Computed values

rhombohedral Ge3Ir2S3 (R-3) was studied in r2SCAN+rVV10, where its B0 equals 133 GPa.
Within DFT-HSE06, beta′-MoO3 (P2_1/c) is found to have a 300 K lattice thermal conductivity (LTC) along a from the Peierls–Boltzmann equation using HSE06 of 7.51 W/(m K), a κph,b (300 K, HSE06 BTE) of 3.08 W/(m K), a component of the lattice thermal conductivity tensor along c at 300 K (DFT-HSE06, BTE) of 3.64 W/(m K), a Λ at κ_cum/κL = 0.5 (HSE06 phonon BTE, 300 K) of 4.1 nm, an isotopically pure mean κL at 300 K (HSE06, BTE) of 4.80 W/(m K) and a four-phonon scattering fraction for heat-carrying phonons at 300 K (BTE, HSE06) of 15.0 %.
Within DFT-r2SCAN, the (331) cubic Fe2CoRh surface (Fm-3m) is found to have an electron work function of 4.39 eV.
Within r2SCAN+U, rhombohedral Zn7NiO8 (R3m) is found to have a shear modulus G of 31 GPa and a Young modulus of 86 GPa.
Within anisotropic Eliashberg theory in r2SCAN, tetragonal Nb3Cu (P4/nmm) (spin-orbit: if heavy) is found to have a r2SCAN superconducting critical temperature from the anisotropic Eliashberg equations with any spin–orbit coupling (SOC) correction applied of 5.4 K.
Within DFT-r2SCAN, the (112) tetragonal Li3Pt2In3 surface (P-4m2) is found to have an electron work function of 4.14 eV.
zeta-V2O5 (C2/m) was studied in r2SCAN+U, where its Debye sound velocity equals 3.50 km/s, its maximum sound velocity over all directions equals 8.66 km/s, its minimum sound velocity over all directions equals 2.37 km/s, its polycrystalline acoustic impedance equals 19.9 MRayl and its amorphous limit of the lattice thermal conductivity at 300 K from the Cahill model equals 1.10 W/(m K).
Within r2SCAN+rVV10, the (101) surface of LiCa2SbO (P4/mmm) is found to have a surface energy γ of 0.89 J/m2.
Mn2GeSi (P21) was studied in DFT-r2SCAN, where its B0 equals 142 GPa.
Within DFT-r2SCAN, triclinic Rh13Al2 (P-1) is found to have an ωp,mid/ωp,max (principal values) of 0.76, an α_sol (flat surface) of 20 %, a visible light transmittance of a film 10 nm thick of 13 %, a plasmonic quality factor −ε1/ε2 at 633 nm of 1.02, a reflectance (633 nm) of 79 % and a ΔR between polarizations at 633 nm of 3 points.
rhombohedral YGe2Si6O (R-3m) was studied in DFT-r2SCAN, where its volume equals 19.7 Å³/atom.
Within DFT-r2SCAN, the (110) tetragonal Nb4SiSb2 surface (I4/mcm) (another cut) is found to have a surface energy γ of 1.26 J/m2.